rev-vdW-DF2 gives an atomically thin sheet of lead bromide (space group #186) (1 layer) an average nearest-neighbor distance of 3.058 Å, a geometric thickness (center to center of the outermost atoms) of 3.406 Å and a lattice constant a of 4.398 Å.
MACE-MPA-0 (machine-learned potential) gives silver indium selenide (space group #156) a lowest optical phonon frequency at Γ (imaginary shown as negative) of 27.86 cm-1.
DFT (LDA) gives neutral antisite In on the Al sublattice (In_Al) (site 1 of 2) in In3Al2As5 (space group #160) (40-atom cell, from the pure elements) (remark: doubtful: it includes the strain energy of another functional's geometry) an E_f of 0.31 eV.
optB88-vdW predicts that the (110) surface plane of Nb2Cr2CN (space group #99) (4.3 Å film) (remark: doubtful) has a density of electronic states g(E) within roughly 0.2 eV on either side of the Fermi level of 0.566 states/eV per atom.